Simulation summary

formula  symmetry  theory  remark  result
AlB2-type TaB2  P6/mmm  GGA-PBEsol  -  elastic constant C13 211.4 GPa; elastic constant C33 485.1 GPa; elastic constant C44 227.3 GPa; Poisson's ratio (Hill average) 0.225; longitudinal speed of sound in a polycrystal 7.002 km/s; transverse speed of sound in a polycrystal 4.172 km/s
ordered Zn₀.₅Cd₀.₅O  P4/mmm, No. 123  GGA-PBE  doubtful  density of states within about 0.4 eV of the Fermi level 0.043 states/eV per atom